Computed values

amorphous InGaZnO4 of low density (5.53 g/cm³), O atom (bonded to 1 Ga and 3 Zn; 3.59 Å from the defect) at an O vacancy holding one H (charge -1; as H on metal; the missing O was bonded to 1 Ga and 2 Zn; nearest metals Zn at 1.8 Å, Zn at 2.5 Å, Ga at 2.7 Å, Zn at 3.4 Å and Ga at 3.8 Å) by LAK on r2SCAN geometries (remark: such values missed their lab check; a learned potential made the glass; metals trap two of the electrons, and in HSE06 such forms are almost never as stable as charge +1) => quadrupole coupling C_Q of ¹⁷O 1.66 MHz